Relaxed structures from a DFT study of Nb on Hf's site next to Si on Hf's site in HfO2 (P21/c)

They can include metastable forms, forms that only their symmetry keeps from distorting, and reference structures, such as a clean host or a free molecule. Many lattices were held, and may come from another functional. Learned potentials proposed many of the starting structures, and made any amorphous part.

A supercell with the defect (30 Hf, 1 Nb, 64 O and 1 Si atoms, net moment 1 μB), relaxed in r2SCAN:
96
Lattice="1.7293 0 -10.4475 9.3624 0 5.2101 -5.1136 -10.3633 0.0068" pbc="T T T"
O 2.132 -0.787 -9.965
Hf 0.457 -2.294 -9.257
Si -1.946 -10.221 -8.989
O 4.434 -0.859 -8.696
O -0.801 -6.102 -8.647
O 1.007 -9.042 -7.963
O 1.048 -3.902 -7.945
O 1.538 -6.531 -7.743
O 1.401 -1.441 -7.572
O -1.909 -9.631 -7.38
O 3.386 -4.27 -7.041
Hf -0.041 -5.421 -6.756
Hf 5.09 -5.382 -6.742
Hf 5.112 -0.237 -6.737
Hf 2.187 -7.969 -6.303
Hf 2.158 -2.828 -6.271
Hf 7.386 -2.784 -6.275
O -1.217 -6.973 -6.099
O 3.852 -6.817 -5.994
O 3.886 -1.679 -6.024
O 5.563 -8.84 -5.534
O 0.596 -9.117 -5.371
O 5.782 -3.88 -5.354
O 0.61 -3.951 -5.319
O 6.256 -6.389 -5.16
O 1.064 -6.455 -5.116
O 6.235 -1.243 -5.122
O 1.089 -1.282 -5.011
O -2.131 -8.772 -4.592
O 2.912 -8.639 -4.436
O 2.953 -3.484 -4.402
O 8.102 -3.428 -4.393
Hf -0.501 -7.582 -4.179
Nb 4.678 -7.58 -4.15
Hf -0.48 -2.356 -4.078
Hf 4.66 -2.373 -4.14
Hf -3.351 -10.149 -3.702
Hf 1.752 -10.124 -3.696
Hf 1.756 -4.993 -3.706
Hf 6.876 -4.951 -3.728
O -1.663 -6.103 -3.397
O 3.47 -6.075 -3.401
O 3.464 -0.903 -3.4
O 8.545 -0.868 -3.398
O 0.157 -9.018 -2.754
O 5.029 -8.879 -2.654
O 0.203 -3.858 -2.714
O 5.311 -3.847 -2.741
O 0.664 -6.508 -2.493
O 5.824 -6.484 -2.546
O 5.781 -1.337 -2.506
O 0.654 -1.316 -2.359
O -2.577 -9.434 -1.871
O 2.425 -9.518 -1.782
O 2.522 -4.309 -1.815
O 7.622 -4.318 -1.813
Hf 4.247 -5.422 -1.56
Hf -0.883 -5.394 -1.507
Hf 4.224 -0.206 -1.546
Hf 9.325 -0.198 -1.533
Hf 6.379 -8.038 -1.208
Hf 1.316 -7.983 -1.102
Hf 1.396 -2.836 -1.101
Hf 6.464 -2.8 -1.098
O -2.093 -6.899 -0.765
O 3.026 -6.884 -0.803
O 3.072 -1.711 -0.798
O 8.14 -1.706 -0.764
O -0.249 -9.094 -0.121
O 4.864 -9.114 -0.108
O 4.879 -3.935 -0.124
O -0.195 -3.833 -0.097
O 5.377 -6.462 0.061
O 0.213 -6.406 0.123
O 5.381 -1.257 0.117
O -3.083 -8.862 0.717
O 2.054 -8.621 0.808
O 7.18 -3.471 0.811
O 2.103 -3.438 0.811
Hf -1.326 -7.559 1.078
Hf 3.785 -7.545 1.059
Hf 3.866 -2.426 1.067
Hf 0.894 -10.132 1.519
Hf 6.01 -4.984 1.509
Hf 0.9 -4.941 1.537
O 2.612 -6.043 1.814
O 7.721 -0.849 1.845
O 4.455 -9.027 2.448
O 4.481 -3.849 2.499
O 4.921 -6.51 2.685
O 4.929 -1.334 2.753
O 1.602 -9.474 3.4
O 6.785 -4.293 3.411
Hf 8.476 -0.1 3.741
Hf 5.528 -7.98 4.089
O 7.43 -1.673 4.493

A supercell with the defect (30 Hf, 1 Nb, 64 O and 1 Si atoms, net moment 1 μB), relaxed in HSE06:
96
Lattice="1.7293 0 -10.4475 9.3624 0 5.2101 -5.1136 -10.3633 0.0068" pbc="T T T"
O 2.126 -0.779 -9.941
Hf 0.451 -2.291 -9.251
Si -1.941 -10.22 -8.987
O 4.43 -0.867 -8.687
O -0.807 -6.113 -8.636
O 1.015 -9.046 -7.972
O 1.06 -3.906 -7.953
O 1.526 -6.532 -7.737
O 1.375 -1.452 -7.553
O -1.904 -9.625 -7.387
O 3.396 -4.257 -7.057
Hf -0.045 -5.422 -6.759
Hf 5.085 -5.384 -6.743
Hf 5.111 -0.24 -6.738
Hf 2.191 -7.967 -6.3
Hf 2.161 -2.831 -6.269
Hf 7.392 -2.784 -6.275
O -1.229 -6.959 -6.085
O 3.844 -6.805 -5.979
O 3.88 -1.67 -6.011
O 5.567 -8.83 -5.544
O 0.602 -9.116 -5.38
O 5.795 -3.879 -5.363
O 0.624 -3.954 -5.328
O 6.241 -6.39 -5.156
O 1.052 -6.46 -5.11
O 6.225 -1.244 -5.117
O 1.078 -1.284 -4.996
O -2.128 -8.781 -4.605
O 2.917 -8.651 -4.45
O 2.963 -3.5 -4.417
O 8.11 -3.436 -4.408
Hf -0.51 -7.584 -4.183
Nb 4.675 -7.584 -4.153
Hf -0.486 -2.354 -4.075
Hf 4.656 -2.373 -4.141
Hf -3.346 -10.147 -3.703
Hf 1.753 -10.123 -3.697
Hf 1.761 -4.997 -3.708
Hf 6.88 -4.953 -3.731
O -1.671 -6.115 -3.384
O 3.462 -6.091 -3.388
O 3.455 -0.915 -3.386
O 8.533 -0.878 -3.382
O 0.163 -9.02 -2.763
O 5.323 -3.849 -2.751
O 5.035 -8.871 -2.654
O 0.216 -3.861 -2.723
O 0.655 -6.506 -2.487
O 5.817 -6.484 -2.549
O 5.77 -1.336 -2.501
O 0.641 -1.316 -2.344
O -2.571 -9.422 -1.884
O 2.427 -9.504 -1.797
O 2.533 -4.3 -1.833
O 7.633 -4.303 -1.83
Hf 4.244 -5.425 -1.567
Hf -0.887 -5.396 -1.509
Hf 4.218 -0.207 -1.548
Hf 9.315 -0.195 -1.532
Hf 6.376 -8.038 -1.209
Hf 1.319 -7.982 -1.103
Hf 1.404 -2.843 -1.108
Hf 6.469 -2.8 -1.099
O -2.1 -6.89 -0.753
O 3.018 -6.871 -0.79
O 3.067 -1.704 -0.79
O 8.129 -1.689 -0.745
O -0.24 -9.091 -0.128
O 4.872 -9.113 -0.113
O 4.891 -3.932 -0.133
O -0.183 -3.828 -0.104
O 5.366 -6.463 0.061
O 0.202 -6.404 0.129
O 5.371 -1.258 0.122
O -3.077 -8.871 0.709
O 2.061 -8.633 0.793
O 2.115 -3.454 0.792
O 7.191 -3.486 0.793
Hf -1.327 -7.558 1.078
Hf 3.78 -7.544 1.058
Hf 3.863 -2.427 1.062
Hf 0.896 -10.131 1.518
Hf 6.014 -4.982 1.507
Hf 0.905 -4.939 1.536
O 2.603 -6.058 1.829
O 7.712 -0.859 1.86
O 4.464 -9.028 2.443
O 4.492 -3.853 2.488
O 4.912 -6.509 2.688
O 4.921 -1.335 2.759
O 1.607 -9.459 3.384
O 6.796 -4.278 3.395
Hf 8.469 -0.095 3.74
Hf 5.53 -7.979 4.088
O 7.423 -1.654 4.512

A supercell with the defect (30 Hf, 1 Nb, 64 O and 1 Si atoms, net moment 1 μB), relaxed in PBEsol:
96
Lattice="1.7293 0 -10.4475 9.3624 0 5.2101 -5.1136 -10.3633 0.0068" pbc="T T T"
O 2.116 -0.797 -9.987
Hf 0.461 -2.291 -9.263
Si -1.971 -10.22 -8.978
O 4.422 -0.866 -8.688
O -0.802 -6.099 -8.645
O 1.011 -9.042 -7.958
O 1.049 -3.895 -7.942
O 1.538 -6.532 -7.743
O 1.422 -1.429 -7.586
O -1.901 -9.625 -7.36
O 3.387 -4.274 -7.042
Hf -0.038 -5.424 -6.755
Hf 5.091 -5.387 -6.739
Hf 5.117 -0.239 -6.735
Hf 2.188 -7.973 -6.3
Hf 2.159 -2.83 -6.275
Hf 7.383 -2.789 -6.278
O -1.217 -6.969 -6.095
O 3.857 -6.822 -5.987
O 3.889 -1.683 -6.023
O 5.555 -8.843 -5.521
O 0.605 -9.116 -5.363
O 5.784 -3.883 -5.352
O 0.613 -3.95 -5.318
O 6.255 -6.396 -5.157
O 1.067 -6.453 -5.118
O 6.237 -1.242 -5.123
O 1.091 -1.276 -5.023
O -2.131 -8.763 -4.587
O 2.93 -8.63 -4.429
O 2.955 -3.482 -4.404
O 8.103 -3.427 -4.394
Hf -0.496 -7.575 -4.175
Nb 4.686 -7.571 -4.148
Hf -0.476 -2.35 -4.079
Hf 4.664 -2.366 -4.14
Hf -3.351 -10.142 -3.704
Hf 1.755 -10.116 -3.695
Hf 1.757 -4.987 -3.708
Hf 6.874 -4.944 -3.728
O -1.664 -6.1 -3.396
O 3.474 -6.082 -3.407
O 3.464 -0.898 -3.402
O 8.548 -0.87 -3.397
O 0.158 -9.017 -2.748
O 5.036 -8.884 -2.666
O 0.205 -3.859 -2.714
O 5.312 -3.845 -2.739
O 5.816 -6.487 -2.551
O 0.663 -6.509 -2.496
O 5.783 -1.336 -2.509
O 0.656 -1.319 -2.371
O -2.579 -9.438 -1.868
O 2.434 -9.516 -1.785
O 2.525 -4.312 -1.82
O 7.622 -4.319 -1.814
Hf 4.248 -5.425 -1.558
Hf -0.883 -5.403 -1.506
Hf 4.226 -0.21 -1.544
Hf 9.334 -0.203 -1.533
Hf 6.377 -8.037 -1.206
Hf 1.315 -7.989 -1.102
Hf 1.393 -2.843 -1.104
Hf 6.462 -2.803 -1.098
O -2.096 -6.904 -0.763
O 3.024 -6.882 -0.802
O 3.069 -1.713 -0.799
O 8.143 -1.706 -0.766
O -0.247 -9.096 -0.116
O 4.864 -9.11 -0.109
O 4.88 -3.934 -0.123
O -0.196 -3.84 -0.097
O 5.376 -6.458 0.059
O 0.212 -6.409 0.124
O 5.379 -1.255 0.114
O -3.085 -8.859 0.721
O 2.058 -8.621 0.806
O 7.182 -3.467 0.81
O 2.105 -3.442 0.806
Hf -1.327 -7.558 1.081
Hf 3.787 -7.538 1.06
Hf 3.865 -2.42 1.067
Hf 0.894 -10.127 1.519
Hf 6.008 -4.976 1.51
Hf 0.896 -4.938 1.536
O 2.609 -6.044 1.818
O 7.721 -0.847 1.845
O 4.455 -9.025 2.452
O 4.48 -3.846 2.502
O 4.919 -6.509 2.685
O 4.925 -1.334 2.748
O 1.607 -9.473 3.402
O 6.785 -4.296 3.41
Hf 8.481 -0.106 3.743
Hf 5.522 -7.987 4.093
O 7.425 -1.678 4.487

A supercell with the defect (30 Hf, 1 Nb, 64 O and 1 Si atoms, net moment 1 μB), relaxed in RPBE:
96
Lattice="1.7293 0 -10.4475 9.3624 0 5.2101 -5.1136 -10.3633 0.0068" pbc="T T T"
O -1.38 -8.844 -9.696
Hf 0.469 -2.295 -9.267
Si -1.981 -10.225 -8.972
O -0.786 -6.077 -8.668
O 0.997 -9.036 -7.948
O 1.032 -3.887 -7.93
O 1.553 -6.531 -7.747
O 1.463 -1.41 -7.611
O -1.909 -9.644 -7.345
O 3.37 -4.295 -7.012
Hf -0.037 -5.42 -6.751
Hf 5.096 -5.381 -6.74
Hf 5.114 -0.234 -6.737
Hf 2.186 -7.97 -6.298
Hf 2.156 -2.821 -6.275
Hf 7.383 -2.784 -6.276
O -1.192 -7.002 -6.125
O 3.871 -6.84 -6.015
O 3.902 -1.701 -6.044
O 5.549 -8.856 -5.508
O 0.59 -9.12 -5.353
O 0.595 -3.949 -5.308
O 5.769 -3.884 -5.344
O 6.273 -6.394 -5.162
O 1.08 -6.447 -5.12
O 6.253 -1.24 -5.128
O 1.106 -1.273 -5.037
O -2.141 -8.748 -4.566
O 2.907 -8.605 -4.401
O 2.936 -3.457 -4.376
O 8.088 -3.405 -4.365
Hf -0.492 -7.579 -4.173
Nb 4.686 -7.571 -4.148
Hf -0.472 -2.356 -4.083
Hf 4.665 -2.37 -4.139
Hf -3.354 -10.147 -3.699
Hf 1.755 -10.121 -3.692
Hf 1.753 -4.987 -3.7
Hf 6.873 -4.947 -3.726
O -1.647 -6.078 -3.422
O 3.486 -6.053 -3.427
O 3.482 -0.877 -3.424
O 8.572 -0.845 -3.429
O 0.15 -9.014 -2.738
O 5.044 -8.893 -2.672
O 0.186 -3.852 -2.702
O 5.297 -3.843 -2.73
O 5.83 -6.493 -2.556
O 0.676 -6.512 -2.498
O 5.8 -1.339 -2.514
O 0.674 -1.316 -2.382
O -2.589 -9.455 -1.845
O 2.422 -9.544 -1.752
O 7.598 -4.352 -1.779
O 2.501 -4.331 -1.78
Hf 4.248 -5.42 -1.557
Hf -0.881 -5.398 -1.502
Hf 4.229 -0.208 -1.543
Hf 9.345 -0.2 -1.542
Hf 6.384 -8.036 -1.207
Hf 1.314 -7.986 -1.096
Hf 1.382 -2.828 -1.091
Hf 6.461 -2.799 -1.096
O -2.081 -6.925 -0.784
O 3.043 -6.908 -0.827
O 3.087 -1.737 -0.823
O 8.169 -1.738 -0.802
O -0.261 -9.101 -0.107
O 4.853 -9.113 -0.105
O 4.863 -3.94 -0.114
O -0.214 -3.847 -0.086
O 5.397 -6.458 0.054
O 0.227 -6.411 0.121
O 5.393 -1.253 0.109
O 0.41 -0.807 0.434
O 2.038 -8.59 0.843
O 2.075 -3.403 0.845
O 7.162 -3.439 0.842
Hf -1.33 -7.564 1.083
Hf 3.791 -7.542 1.059
Hf 3.863 -2.423 1.071
Hf 0.893 -10.132 1.523
Hf 6.006 -4.981 1.511
Hf 0.894 -4.944 1.541
O 2.702 -0.846 1.738
O 2.633 -6.01 1.785
O 7.742 -0.822 1.813
O 4.441 -9.023 2.459
O 4.467 -3.842 2.512
O 4.934 -6.514 2.68
O 4.938 -1.334 2.741
O 1.584 -9.508 3.437
O 6.764 -4.324 3.441
Hf 8.483 -0.107 3.743
Hf 5.521 -7.988 4.099
O 7.448 -1.71 4.456
